Q: What does DFT-PBEsol give for ferroelectric LiNbO3 in #161 (external pressure of 8 GPa)?
A: The m_e* is 1.05 m_e.

Q: What does WC give for tetragonal LiInO2 (biaxial ε_∥ = -1%, (001) plane)?
A: The m_e* is 0.28 m_e.